Simulation summary

compound, case, theory, remark, log10 k_HPL at 100 °C (k in cm³/molecule/s), log10 k_HPL at 200 °C (k in cm³/molecule/s), log10 k_HPL at 300 °C (k in cm³/molecule/s), log10 k_HPL at 400 °C (k in cm³/molecule/s)
gas-phase ligand exchange Pt(acac)2 + Si2H6 → PtH(acac) + CH3C(O)CHC(CH3)OSiH2SiH3, acac: acetylacetonate, transition-state theory with Eckart tunneling on PBE0-D3(BJ)//ωB97X-D3(BJ), not checked against measurements, -26.9, -24.1, -22.4, -21.1
ligand-exchange pathway from RhCl(CO)2 + BH3 to RhH(CO)2 + BH2Cl in the gas phase, -, transition-state theory with Eckart tunneling on PW6B95-D3(BJ)//ωB97X-D3(BJ), "not checked against measurements; in ωB97M-V at 300 °C it's limited by collisions, so only an upper bound; overstated, as the saddle lies below the reactants; the pair may be trapped as a complex", -9.2, -9.2, -9.1, -9.1